Calculated properties

Crystal  Symmetry  Case  Method  Remark  Result
H-Ge(111) surface with each top Ge atom singly terminated  -  etch step (*Ge)GeF3 + H2O(g) → *GeH + GeF3(OH)(g) (H2O breaking the last Ge-Ge back bond), simulation cell of 1.25 nm²  RPBE//r2SCAN+rVV10  r2SCAN+rVV10 missed its lab check on barriers  barrier height ΔE‡ above the adsorbed pre-reaction complex 2.11 eV; ΔETS vs. isolated reactants 2.22 eV; Ea,rev (from adsorbed products) 1.55 eV; overall activation barrier including desorption (largest uphill energy difference from any state to a later one) 2.22 eV
α-quartz SiO2  -  S replacing O paired with Zr replacing Si, charge +3, C1 symmetry, atom: the defect's S, with 1 O and 1 Si as neighbours  DFT (r2SCAN)  -  largest wavenumber from the one-atom partial Hessian (rest of the lattice frozen) 539 cm-1; middle principal Einstein frequency of the atom with the rest of the lattice held fixed 326 cm-1; lowest vibrational wavenumber from the single-atom partial Hessian (all other atoms frozen) 172 cm-1
BPSG with an atomic ratio B:P:Si = 3:2:14 (modeled as Si28B6P4O75)  -  reaction Si-O + H2S → Si-SH + H-O of one molecule with one Si-O bond, attack at Si in 4-fold O coordination, leaving O attached to 1 P and 1 Si with a bond angle of 123°, at one 1.66 Å bond selected for a low-energy TS  rev-vdW-DF2 on r2SCAN+rVV10 geometries  barely checked against measurements; the glass is a bond-switching model; other bonds change too; probably about 0.2 eV too low, to judge by coupled cluster on molecules  barrier to reaction from the molecule's energetically most favourable state beside the bond 1.07 eV
wurtzite GaN  P63mc  interstitial Au, charge +2, spin 1/2, about Cs symmetry, nucleus: Ga with 4 N at 1.95 to 1.98 Å, 2.75 Å from the atom with the most spin  PBEsol on HSE06 geometries  the isotropic part lacks core polarization  ⁶⁹Ga isotropic hyperfine coupling -5.77 MHz; dipolar hyperfine coupling T(⁶⁹Ga) (A∥ = A_iso + 2T) 0.72 MHz
otherwise H-covered Si(110)  -  band of the Ge-H stretch of GeH3 bonded to Ge (one mode per cell) at the reacting site after the step Ge2H6(g) → GeH3* + GeH3* (at two bonded surface atoms (bare Si and bare Ge)), 1.3 nm² cell  r2SCAN+rVV10  not checked against measurements; the product may have lower forms  absolute IR intensity A per cell (E-field perpendicular to the surface) 0.5 km/mol
zinc blende ZnS  F-43m  vacancy-mediated In diffusion on the Zn sublattice, path: the lowest for long-range travel, charge -1  hybrid DFT (HSE06)  not checked against measurements  diffusion energy barrier 1.40 eV
anatase TiO2  I4_1/amd  N replacing O paired with N replacing O, charge -1, spin 1/2, about C1 symmetry, nucleus: Ti with 5 O at 1.92 to 2.00 Å and 1 N at 1.97 Å, 1.97 Å from the atom with the most spin  r2SCAN on HSE06 geometries  this charge is never the stable one  ∫(ρ↑ − ρ↓) dV over the atom's Voronoi cell -0.017 electrons
hydroxylated α-Al2O3 (0001) with a bridging OH density of 15.3 nm⁻²  -  reaction O-H* + Ti(OMe)4 → O-Ti(OMe)3* + MeOH (first ligand exchange), in-plane supercell area of 1.37 nm²  rev-vdW-DF2//r2SCAN+rVV10  r2SCAN+rVV10 missed its lab check on barriers; a higher saddle may lie on the way  intrinsic activation energy (adsorbed state to transition state) 0.61 eV; ΔETS (vs. separated reactants) -0.61 eV; activation barrier for the reverse reaction, starting from the adsorbed products 0.77 eV; largest energy rise from any state to any later state along the reaction coordinate, including product desorption 0.75 eV
interstitial Cu atom in the vicinity of the a-Al2O3/a-InGa3Zn2O8 interface  -  1.0 Å from interface 2 in a-InGa3Zn2O8, bonded to 4 O for q = +3 and to 2 O for q = +1  hybrid DFT (HSE06)  one site in one model; the glass itself may hold the carrier; includes a wider rearrangement of the stack; the defect moves or rebonds away from this site; not converged with the cell's size  Et − Ev (+3/+2), a-InGa3Zn2O8 0.40 eV; conduction band minimum of amorphous InGa3Zn2O8 minus the (+3/+2) charge transition level 2.46 eV; Et − Ev (+3/+2), a-Al2O3 0.02 eV; conduction band minimum of amorphous Al2O3 minus the (+3/+2) charge transition level 5.42 eV; Et − Ev (+2/+1), a-InGa3Zn2O8 2.62 eV; conduction band minimum of amorphous InGa3Zn2O8 minus the (+2/+1) charge transition level 0.24 eV
a-Si2N2O whose surface holds 1.7 NH2, 3.4 OH and 3.4 NH per nm²  -  reacted O2 (split into O (on N) and O (on Si)), adsorbate coverage of 0.85 per nm²  r2SCAN on r2SCAN+rVV10 geometries  one small patch, and a learned potential made the glass; the surface is metastable, as it has a lower form; other products may be lower  adsorption-induced vacuum level shift ΔE_vac (relative to the surface without adsorbate) 0.33 eV
aqueous-phase rupture of the Si-H bond of the Si model Si(SiH3)2(OH)-H by HF2⁻ accompanied by NH4⁺  -  microsolvated by 3 additional H2O, c(preassociated etchant) = 1 mol/L, associative path  ωB97M-V/C-PCM//B3LYP-D4  this method missed its lab check  ΔG‡ at 25 °C (maximum rise in G from the reactants or any prior minimum) 75.7 kJ/mol; log10 of the Eyring rate constant per bond (s⁻¹) at 25 °C and 1 M preassociated etchant -0.5
bixbyite Y2O3  -  Zr replacing Y paired with an Y vacancy, charge -1, spin 1/2, on the Y site with 6 O at a mean 2.28 Å and the Y site with 6 O at a mean 2.28 Å, about C1 symmetry, nucleus: O with 4 Y at 2.26 to 2.32 Å, 2.79 Å from the atom with the most spin  hybrid DFT (HSE06)  this charge is never the stable one  smallest-magnitude principal value of the ¹⁷O hyperfine tensor 0.94 MHz; intermediate-magnitude principal value of the ¹⁷O hyperfine tensor 0.98 MHz; largest-magnitude principal value of the ¹⁷O hyperfine tensor -20.7 MHz; core-polarisation term of the isotropic ¹⁷O HFCC 5.95 MHz
w-AlN  -  Ge replacing Al paired with Ti replacing Al, charge +1, spin 1/2, about Cs symmetry, nucleus: Al with 4 N at 1.87 to 1.90 Å, 2.97 Å from the atom with the most spin, mean of 2 alike  r2SCAN on HSE06 geometries  the isotropic part lacks core polarization  ²⁷Al isotropic hyperfine coupling constant 5.66 MHz; ²⁷Al dipolar hyperfine coupling b (A∥ = a_iso + 2b) 0.63 MHz
gaseous Te(tBu)Cl  -  name: (tert-butyl)chlorotellurium  binary-encounter-Bethe (BEB) theory on Hartree-Fock orbitals with an ωB97M-V threshold  not checked against measurements  electron energy at the ionization cross section maximum 68 eV
AlF3  -  recoiling Al atom, α-AlF3 structure, bonded to 6 F, 176-atom cell at 0 K, kicked along [0.3 0.7 -1 0.59], 9° from pointing at a bonded neighbour, on a line that passes 0.3 Å from the F atom 1.8 Å ahead, one trajectory after a recoil of 67.5 eV  DFT (r2SCAN)  not checked against measurements  stored energy of the relaxed damage 5.46 eV
hexagonal La2O3  -  Hf replacing La paired with N replacing O, charge +1, spin 1/2, on the O site with 6 La at a mean 2.73 Å, about C1 symmetry, nucleus: N with 1 Hf at 2.32 Å, 1 O at 2.63 Å and 5 La at 2.65 to 3.28 Å, part of the defect and with the most spin  r2SCAN on HSE06 geometries  this charge is never the stable one; in a test radical the isotropic part was over 25% off the all-electron value  ¹⁴N Fermi contact hyperfine constant 40.9 MHz; dipolar hyperfine coupling T of ¹⁴N (A∥ = A_iso + 2T) 35.9 MHz